Calculated properties

TPSS gives the (010) face of InGa$_{3}$As$_{3}$Sb (space group Cm) (10.4 Å thick film) (remark: doubtful: it includes the strain energy of another functional's geometry) a surface formation energy of 0.43 J m⁻².

PBEsol gives the (110) face of CoPtPdNi (space group P4mm) (3.8 Å thick film) a surface formation energy of 2.30 J m⁻².

PBEsol gives the (001) surface of Ni3Al4 (space group C2/m) (4.5 Å film) a surface formation energy of 1.64 J m⁻².

MACE-MPA-0 (machine-learned potential) gives the (100) surface of In3NAs2 (space group Imm2) (6.0 Å film) a surface formation energy of 0.51 J m⁻².

r2SCAN gives the (001) face of TiGeSi (space group P2/c) (8.6 Å thick film) (remark: doubtful: it includes the strain energy of another functional's geometry) a surface formation energy of 1.75 J m⁻².

MACE-MPA-0 (machine-learned potential) predicts that the (100) face of TaVN$_{2}$ (space group Imm2) (7.2 Å thick film) has a surface formation energy of 2.00 J m⁻².

MACE-MPA-0 (machine-learned potential) gives the (110) face of TaRu$_{2}$Al (space group P4/mmm) (6.6 Å thick film) a surface formation energy of 2.24 J m⁻².

PET-OMat-S (machine-learned potential) predicts that the (100) surface of CsRb4Ca2As3 (space group I4/mmm) (8.2 Å film) has a surface formation energy of 0.24 J m⁻².

MACE-MPA-0 (machine-learned potential) gives the (001) face of gadolinium antimonide (GdSb) (space group Fm$\bar{3}$m) (9.2 Å thick film) a surface formation energy of 0.60 J m⁻².

PBE gives the (100) face of CoCu (space group C2/m) (8.2 Å thick film) a surface formation energy of 1.65 J m⁻².

PBE gives the (110) face of chalcopyrite AGSe (6.4 Å thick film) a surface formation energy of 0.26 J m⁻².

PBE gives the (110) face of germanium diselenide (GeSe$_{2}$) (space group I$\bar{4}$2d) (15.0 Å thick film) a surface formation energy of 0.40 J m⁻².

PBE gives the (001) face of Na$_{4}$IrO$_{4}$ (space group I4/m) (4.7 Å thick film) (remark: doubtful: it includes the strain energy of another functional's geometry) a surface formation energy of 0.49 J m⁻².

RPBE predicts that the (110) face of TiCo$_{2}$Hg (space group Fm$\bar{3}$m) (6.4 Å thick film) (remark: doubtful: it includes the strain energy of another functional's geometry) has a surface formation energy of 1.81 J m⁻².

PBE predicts that the (110) face of Hf$_{3}$TiC$_{2}$N$_{2}$ (space group P4mm) (4.5 Å thick film) has a surface formation energy of 1.61 J m⁻².

PBEsol predicts that the (010) face of MoO2-type technetium dioxide (9.5 Å thick film) has a surface formation energy of 1.82 J m⁻².

PBE+U predicts that the (001) surface of tetragonal scheelite BiVO4 (space group I41/a) (11.6 Å film) has a surface formation energy of 0.44 J m⁻².

PW91 predicts that the (100) face of Ga$_{2}$AlNP$_{2}$ (space group Imm2) (7.2 Å thick film) (remark: doubtful: it includes the strain energy of another functional's geometry) has a surface formation energy of 0.83 J m⁻².

PBE+D3(BJ) predicts that the (010) face of In$_{5}$P$_{2}$AsSb$_{2}$ (space group Cm) (6.5 Å thick film) (remark: doubtful: it includes the strain energy of another functional's geometry) has a surface formation energy of 0.69 J m⁻².

MACE-MPA-0+D3(BJ) (machine-learned potential) predicts that the (001) face of Ga$_{2}$Al$_{2}$GeO$_{8}$ (space group C2/m) (15.2 Å thick film) has a surface formation energy of 1.51 J m⁻².

PBEsol gives the (11$\bar{2}$0) face of BiPd (space group P6$_{3}$/mmc) (4.3 Å thick film) a surface formation energy of 0.68 J m⁻².

PET-OMat-S (machine-learned potential) predicts that the (100) face of SrRu$_{2}$As$_{2}$ (space group I4/mmm) (8.3 Å thick film) has a surface formation energy of 1.24 J m⁻².

PBEsol gives the (100) face of In$_{3}$PAs$_{2}$ (space group I$\bar{4}$m2) (8.5 Å thick film) a surface formation energy of 0.58 J m⁻².

PBE predicts that the (100) face of rutile vanadium dioxide (11.5 Å thick film) has a surface formation energy of 0.43 J m⁻².

PET-OMAD-S (machine-learned potential) predicts that the (11-20) surface of RuIr (space group R-3m) (6.8 Å film) has a surface formation energy of 3.20 J m⁻².

r2SCAN predicts that the (010) surface of GaAlSb2 (space group Cm) (11.2 Å film) (remark: doubtful: it includes the strain energy of another functional's geometry) has a surface formation energy of 0.37 J m⁻².

LDA gives the (001) face of rocksalt titanium mononitride (space group Fm$\bar{3}$m) (18.9 Å thick film) (remark: doubtful: it includes the strain energy of another functional's geometry) a surface formation energy of 1.73 J m⁻².

When SiO2 (quartz, P3121) is measured, the mean surface energy is 0.78 J/m² (powder). MACE-MPA-0+D3(BJ) (machine-learned potential) predicts that the (0001) face of alpha-quartz silicon dioxide (space group P3$_{2}$21) (12.7 Å thick film) has a surface formation energy of 2.38 J m⁻².

r2SCAN predicts that the (110) face of fluorite-type cobalt disilicide (7.5 Å thick film) (remark: doubtful: it includes the strain energy of another functional's geometry) has a surface formation energy of 1.95 J m⁻².

PET-MAD-S 1.6 (machine-learned potential) gives the (100) face of ZrPtGe$_{2}$ (space group Pmn2$_{1}$) (8.2 Å thick film) a surface formation energy of 1.35 J m⁻².

SevenNet-0 (machine-learned potential) predicts that the (100) face of marcasite-type osmium diantimonide (6.0 Å thick film) has a surface formation energy of 1.54 J m⁻².

PBE gives the (10-10) surface of NiAs-type VP (space group P63/mmc) (10.9 Å film) a surface formation energy of 1.59 J m⁻².